Simulation summary

| Formula | Case | Functional | Remark | Result |
|---|---|---|---|---|
| oxygen vacancy near the a-Al₂O₃/a-InGa₃Zn₂O₈ interface | site with 2 Ga and 1 In neighbors in amorphous InGa₃Zn₂O₈, 4.0 Å away from interface 1 | HISS | one site in one model; the glass itself may hold the carrier; a nearby site is lower; a lower state of another sort isn't counted; not converged with the cell's size; a lower structure may be missing; the same calculation in HSE06 missed its lab check | transition level above valence band of amorphous InGa3Zn2O8 (+2/0) 3.08 eV |
| oxygen vacancy with 2 incorporated fluorine atoms near the interface of amorphous HfO₂ on amorphous InGa₃Zn₂O₈ | 2.0 Å from interface 1 on the amorphous HfO₂ side | r2SCAN meta-GGA | one site in one model; a metastable level in HSE06; the glass itself may hold the carrier; the same calculation in HSE06 missed its lab check | transition level above valence band of amorphous InGa3Zn2O8 (+1/0) 0.65 eV |